Computed values

Q: What does r²SCAN give for W2Mg2YHoLi2N8 (#1)?
A: The density is 6.07 g/cm³.

Q: What does r2SCANh give for Sn9Ag6GeP12 (#82)?
A: The theoretical band gap is 0.96 eV.

Task: estimate the r2SCAN+U+rVV10 result for CrNi6O8 (#65).
Answer: shear modulus 101 GPa and Young's modulus 257 GPa

Task: estimate the r²SCAN result for SbCl3 (#167).
Answer: net moment 0.00 μB per atom

Task: estimate the HSE result for sulvanite-type VCu3Se4.
Answer: theoretical least direct gap 2.01 eV

Q: What does phonons at Γ and the response to a field (r2SCAN+rVV10) give for Au2PdSiSe4 (#72) (temperature: 900, bands: hse06, carriers: holes, doping: 19)?
A: The static permittivity, as AMSET was given it is 9.7 and the polar phonon's effective energy is 22 meV.

As measured, TaSi2 (P6222) has a formation enthalpy of -27.7 kcal/mol (C40, 298 K).
Q: What does r²SCAN give for hexagonal TaSi2?
A: The energy of formation is -0.46 eV per atom.

Task: estimate the HSE result for half-Heusler MgLiSb.
Answer: assured density-of-states mass of the electrons in HSE06 0.65 mₑ, least vertical distance from the electrons' band to the next, near its edge, in HSE06, up to 5 eV 0.95 eV and limited density-of-states mass of the electrons in HSE06 0.65 mₑ

Q: What does r2SCAN+U give for Ti5Zn3Mg2O15 (#148)?
A: The shear modulus is 74 GPa and the Young's modulus is 196 GPa.

Q: What does HSE give for TiZrPb2O6 (#107)?
A: The theoretical band gap is 3.40 eV.

Q: What does Boltzmann equation in r2SCAN give for MnCu2S2 (#5) (temperature: 300)?
A: The mean width of the phonons, as a share of their frequency, in r2SCAN at 300 K is 5.6 % and the share of the lattice thermal conductivity that is tunnelling between modes in r2SCAN at 300 K is 19 %.

Task: estimate the r²SCAN result for Ca7YPd8 (Pmm2).
Answer: resistivity at 300 K of a square wire 8 nm wide in r2SCAN, with any correction for spin-orbit coupling 21.6 μΩ cm, Drude lifetime of the electrons at 300 K 41.5 fs, phonon-limited resistivity at 77 K by Ziman's formula in r2SCAN, with any correction for spin-orbit coupling 2.75 μΩ cm, plasma energy in r2SCAN 2.94 eV, rise of the phonon-limited resistivity with temperature at 300 K in r2SCAN, with any correction for spin-orbit coupling 0.347 % per K and ratio of the highest to the lowest resistivity by direction in r2SCAN, with any correction for spin-orbit coupling 2.91

Q: What does r²SCAN give for the (10-2) surface of MgAl3GeN5 (P21)?
A: The surface energy is 2.06 J/m².

Q: What does r²SCAN give for ordered Cs2Te1.5S1.5 (#1)?
A: The shear modulus is 7 GPa and the Young's modulus is 18 GPa.

Q: What does r²SCAN give for NaNi4O5 (C2/m)?
A: The bulk modulus is 180 GPa.

Task: estimate the r2SCAN+U result for MgMnTeO6 (P312).
Answer: volume 10.8 Å³ per atom

Q: What does Meep, on r2SCAN give for Mo3TiN4 (#42)?
A: The wire-grid extinction ratio at 365 nm is 51.7 dB and the wire-grid transmittance at 365 nm is 58 %.

Q: What does r²SCAN give for Bi3Cs2Sb (#166)?
A: The net moment is 0.00 μB per atom.

Task: estimate the r2SCAN+rVV10 result for Ta3DySe6 (#182) (remark: 4f moments left out).
Answer: net moment 0.00 μB per atom

Q: What does HSE give for HgIn2S2 (P-3m1)?
A: The theoretical least direct gap is 1.37 eV, the density is 5.34 g/cm³ and the energy above competing phases is 59 meV/atom.

Task: estimate the r2SCAN+U result for FeNdBa2O6 (#225).
Answer: density 6.51 g/cm³ and energy above competing phases 32 meV/atom

Q: What does GGA-PBEsol give for Hf2B2N (#166)?
A: The net moment is 0.00 μB per atom.

Task: estimate the r2SCAN+U result for SrCu2O3 (Cmmm).
Answer: highest vibration at Γ, without the longitudinal shift 600 cm⁻¹, share of the strongest infrared line in the strength of all 35 %, strength of the strongest infrared line 1137 km/mol per formula unit, strength per volume of all the infrared lines 40.80 km/mol per Å³ and frequency of the strongest infrared line 503 cm⁻¹

Q: What does r²SCAN give for TcReB4 (#25)?
A: The bulk modulus is 324 GPa.

Task: estimate the r²SCAN result for the (310) surface of Cs2ZnSn (Cmcm).
Answer: surface energy 0.21 J/m²

Task: estimate the r²SCAN result for Au3CuTi (#8).
Answer: energy of formation -0.27 eV per atom

Task: estimate the r2SCAN+rVV10 result for KPt2S3 (R-3m).
Answer: shear modulus 19 GPa and Young's modulus 50 GPa

Q: What does Boltzmann equation in PET-MAD, on a structure that the potential relaxed and DFT didn't give for CaSb2O6 (#162) (temperature: 300)?
A: The mean lattice thermal conductivity at 300 K by the Boltzmann equation in a learned potential is 14.40 W/(m K), the lattice thermal conductivity in its best direction at 300 K by the Boltzmann equation in a learned potential is 18.31 W/(m K), the lattice thermal conductivity in its worst direction at 300 K by the Boltzmann equation in a learned potential is 6.58 W/(m K), the ratio of the best direction's lattice thermal conductivity to the worst's at 300 K by the Boltzmann equation in a learned potential is 2.78, the mean lattice thermal conductivity with one isotope of each element at 300 K by the Boltzmann equation in a learned potential is 14.57 W/(m K) and the mean width of the phonons, as a share of their frequency, at 300 K by the Boltzmann equation in a learned potential is 0.81 %.

Q: What does r²SCAN give for Nb3ZrO6 (#182)?
A: The density is 6.43 g/cm³, the energy above competing phases is 139 meV/atom, the cohesive energy is 6.92 eV/atom and the states at Fermi level is 0.36 per eV per atom.

Task: estimate the r²SCAN result for ZrMgSb2O8 (#71).
Answer: volume 11.8 Å³ per atom

Measurements on SiC (phase not stated) find a formation enthalpy of -15 kcal/mol (298 K).
Q: What does HSE give for 24R-SiC?
A: The energy of formation is -0.28 eV per atom.

Task: estimate the r2SCAN+U+rVV10 result for K5MnZrNbO5F6 (P-421m).
Answer: shear modulus 36 GPa and Young's modulus 94 GPa